Crystal & Space group & System & Functional & Result \\
\hline
PtRu2CoSi4 (platinum ruthenium cobalt silicide) & Pm & - & LDA & density of states N(E) averaged over approximately E$_{F}$ ± 0.2 eV 0.316 states/eV per atom; maximum local spin moment 0.102 Bohr magnetons \\
orthorhombic AuSbSn$_{8}$ & C222 & (001)-plane biaxial strain: +1.5% & r2SCAN & density of states N(E) averaged over approximately E$_{F}$ ± 0.2 eV 0.446 states/eV per atom; E(ε) − E(0) 2.801 meV/atom; mean in-plane stress σ$_{∥}$ (positive = tensile) 1.092 GPa \\
RuIrSi4 & R-3m & - & PBEsol & density of states N(E) averaged over approximately E$_{F}$ ± 0.2 eV 0.404 states/eV per atom \\
hexagonal AuPt & P$\bar{6}$m2 & - & r2SCAN & density of states N(E) averaged over approximately E$_{F}$ ± 0.2 eV 0.467 states/eV per atom; average electron speed at the Fermi level 7.930 10⁵ m/s \\
rhombohedral MoN$_{2}$Ru & R$\bar{3}$m & at p = 2 GPa & r²SCAN+rVV10 & density of states N(E) averaged over approximately E$_{F}$ ± 0.2 eV 0.716 states/eV per atom; average electron speed at the Fermi level 4.475 10⁵ m/s \\
IrPdSi2 & Pmn21 & -1.5% biaxial strain in the (001) plane & r2SCAN & density of states N(E) averaged over approximately E$_{F}$ ± 0.2 eV 0.160 states/eV per atom; E(ε) − E(0) 7.517 meV/atom; mean in-plane stress σ$_{∥}$ (positive = tensile) -5.605 GPa \\
hexagonal CN$_{2}$Nb$_{2}$Ta & P$\bar{6}$m2 & biaxially strained by +4.5% in the (0001) plane, cell otherwise fixed & PBEsol & density of states N(E) averaged over approximately E$_{F}$ ± 0.2 eV 0.457 states/eV per atom; E(ε) − E(0) 96.91 meV/atom; mean in-plane stress σ$_{∥}$ (positive = tensile) 29.08 GPa \\
tetragonal CoNiRuSi$_{6}$ & I4mm & - & BLYP & density of states N(E) averaged over approximately E$_{F}$ ± 0.2 eV 0.395 states/eV per atom \\
MoVS3Te & P3m1 & - & PBE+D3(BJ) & density of states N(E) averaged over approximately E$_{F}$ ± 0.2 eV 0.416 states/eV per atom; spin polarisation near the Fermi level -48.48 %; maximum local spin moment 0.602 Bohr magnetons \\
ZrTi3Si4 & Pm & -2.4% uniaxial strain along [100] & PBEsol & density of states N(E) averaged over approximately E$_{F}$ ± 0.2 eV 0.285 states/eV per atom; E(ε) − E(0) 7.840 meV/atom; uniaxial stress σ (positive in tension) -6.910 GPa \\
rhombohedral CNNbV & R3m & biaxially strained by -2.4% in the (0001) plane, cell otherwise fixed & PBE+D2 & density of states N(E) averaged over approximately E$_{F}$ ± 0.2 eV 0.412 states/eV per atom; average electron speed at the Fermi level 4.812 10⁵ m/s \\
trigonal AlAuTe$_{2}$ & P3m1 & (0001)-plane biaxial strain: -3.6% & PBEsol & density of states N(E) averaged over approximately E$_{F}$ ± 0.2 eV 0.283 states/eV per atom; average electron speed at the Fermi level 3.657 10⁵ m/s; E(ε) − E(0) 18.09 meV/atom; mean in-plane stress σ$_{∥}$ (positive = tensile) -2.626 GPa \\